Calculated properties

- m-HfO2, S-Ti pair (SO–TiHf), charge -2, spin 1, on the O site with 3 Hf at a mean 2.08 Å, about C1 symmetry, nucleus: S with 1 Ti at 2.33 Å and 3 Hf at 2.36 to 3.07 Å, part of the defect, 2.33 Å from the atom with the most spin: r2SCAN on HSE06 geometries ³³S NQCC -7.40 MHz, integrated spin magnetization in the atom's Voronoi volume 0.028 electrons
- dissociation of adsorbed CH3NC(CH3)NCH2 into adsorbed CH3CNCH3 and CH2N on the Al-terminated Ni2Al3(10-11) surface: rev-vdW-DF2 (remark: a much lower path may exist) d(N–C) at the transition state for the bond being cleaved 2.02 Å, ν_imag of the transition state (magnitude, slab frozen) 266 cm-1, Bader charge on the adsorbate in the transition state (net) -3.06 e, ZPVE correction to the forward barrier height -0.12 eV
- fluorinated anatase TiO2(101) (10.3 F nm⁻²), reaction Ti(Me2amd)* + 3 F* → Ti vacancy + TiF3(Me2amd)(g) (Me2amd = N,N'-dimethylacetamidinate) at a top Ti atom (originally bonded to 4 O and 2 F), 1.16 nm² cell: r2SCAN+rVV10 (remark: not checked against measurements) energy required for desorption of the etch product 3.73 eV
- wurtzite AlN [P63mc], Y on Al's site next to Zn on Al's site, in its lowest form at each charge: DD-r2SCAN (remark: its two charges lie on unlike sites or axes; not checked against measurements) (+1/0) CTL above the VBM 0.65 eV, pressure coefficient of the (+1/0) charge transition level with respect to the valence band edge -6 meV/GPa, pressure coefficient of EC − ε(+1/0) 49 meV/GPa
- c-Si, Sn-Te pair (SnSi–TeSi), charge 0: r²SCAN (remark: such values missed their lab check; one k-point can split like atoms by about 0.3 eV; the frozen core may make Si's shifts 10 to 20% too large) initial-state Si 2p BE shift vs. the perfect crystal (avg. of 3 atoms, 3.1 Å from defect center) 0.11 eV, ΔEB(Si 2p) w.r.t. perfect bulk (initial-state approx., 1 atom, 3.3 Å from defect center) 0.62 eV, initial-state Si 2p BE shift vs. the perfect crystal (avg. of 2 atoms, 3.4 Å from defect center) 0.48 eV, initial-state Si 2p BE shift vs. the perfect crystal (avg. of 4 atoms, 4.1 Å from defect center) 0.17 eV, initial-state Si 2p BE shift vs. the perfect crystal (avg. of 3 atoms, 4.8 Å from defect center) 0.08 eV, initial-state Si 2p BE shift vs. the perfect crystal (avg. of 3 atoms, 5.0 Å from defect center) 0.11 eV
- amorphous In-Zn oxide (In:Zn = 1:5), O atom (bonded to 1 In and 3 Zn; 3.00 Å from the defect) at interstitial H (charge -1; as H on metal; nearest metals In at 1.8 Å, Zn at 1.8 Å, Zn at 2.8 Å, Zn at 2.9 Å and Zn at 3.0 Å): HSE06 on r2SCAN geometries (remark: such values missed their lab check; a learned potential made the glass; usually not the lowest form at this charge) ¹⁷O quadrupolar coupling constant C_Q 2.13 MHz
- H2O + Si(OH)3(Ge(SiH3)3) → Si(OH)4 + GeH(SiH3)3 (in water), undissociated molecules at 1 mol/L in pure water, no explicit solvent: ωB97M-V/SMD//B3LYP-D4 (remark: checked against only a few measurements) reaction Gibbs energy ΔrG at 25 °C -99.3 kJ mol⁻¹, reaction electronic energy -78.2 kJ mol⁻¹
- nitrogen dangling bond with three Ga neighbours plus an added H atom, near the interface of a Si3N4 on GaN(1-100) stack, 0.8 Å into the GaN from interface 1: HISS (remark: one site in one model; the carrier is trapped on other atoms nearby; a lower structure may be missing; not checked against measurements) energy released on binding a free H atom, with the defect in charge state 0 both before and after 4.99 eV